DFT results

* GaB4P5 in R3m, -1% biaxial strain in the (0001) plane: MS0 electronic density of states near the Fermi level (within about 0.2 eV) 0.072 states/eV per atom
* BaBiF6 in R-3m, at 2 GPa: optB88-vdW electronic density of states near the Fermi level (within about 0.2 eV) 0.400 states/eV per atom
* Ag in Im-3m: r2SCAN electronic density of states near the Fermi level (within about 0.2 eV) 0.271 states/eV per atom, average electron speed at the Fermi level 14.44 10⁵ m/s
* InGa6As7 in R3m: r2SCAN me* 0.04 mₑ